DFT results

Ti3Pd4 (101) in I4/mmm, tetragonal (film thickness 9.6 Å) was studied in PBEsol, where its surface energy γ equals 2.1 J/m2. The point defect Co_Si (site 3 of 4) in ordered Si0.5Ge0.5 in R3, rhombohedral (1 of 24 replaced) was studied in LDA (remark: doubtful: the moment doesn't fit the electron count, so bands are partly filled on this k-mesh), where its total magnetic moment per cell equals 0.750 μ_B and its maximum local spin moment equals 0.591 μ_B. Within PBEsol, ScHfPt6 in P4/mmm, tetragonal is found to have an atomic volume of 16 Å³/atom. The point defect Pb_In (next to 3 As and 1 P) in In4Ga2PAs5 in C2, monoclinic (1 of 12 replaced) was studied in PBEsol (remark: doubtful), where its substitution energy equals 1.1 eV. The (100) surface of Ir3Co in Imm2 (6.7 Å film) was studied in HSE12s, where its mean density of states in a window of roughly ±0.2 eV centred on E_F equals 0.417 states/eV per atom, its electron spin polarization in an energy window around E_F equals -17.32 % and its maximum local spin moment equals 2.636 μ_B. Within PBEsol, Ge substituting for W in W2B in I4/mcm (1 in 16) is found to have a substitution energy of 1.9 eV. BaSr2Ca4 in P3m1, trigonal was studied in AM05 (remark: doubtful: it includes the strain energy of another functional's geometry), where its formation energy from the elements equals 0.1 eV/atom. ordered WS1.5Te0.5 in C2/m, monoclinic was studied in r²SCAN+D3(BJ), where its hole effective mass m_h* harmonically averaged over directions equals 0.798 m₀. Within r2SCAN, Sn6Si5C in Cm, monoclinic is found to have an a of 15.37 Å, a b-axis length of 4.088 Å and a unit-cell parameter c of 9.937 Å. Within r2SCAN, S substituting for O in LuScO2 in R-3m (12.5% S) is found to have an a of 3.514 Å, a unit-cell parameter c of 19.04 Å, an average nearest-neighbor distance at the 4-coordinate dopant site of 2.444 Å and a ΔV/V (per-atom volumes) of 6.995 %. Within r2SCAN, the point defect Al_Si (next to 1 Ge and 3 Si) in ordered Si0.5Ge0.25Sn0.25 in P2/m, monoclinic (1 of 16 replaced) is found to have an a of 7.051 Å, a b-axis length of 4.063 Å, a unit-cell parameter c of 7.169 Å, an average nearest-neighbor distance at the 4-coordinate dopant site of 2.509 Å and a ΔV/V (per-atom volumes) of 0.389 %. Within MACE-MPA-0 (machine-learned potential), W substituting for Ta in TaPtZn2 in P4mm (1 in 8) is found to have a substitution energy of 0.7 eV.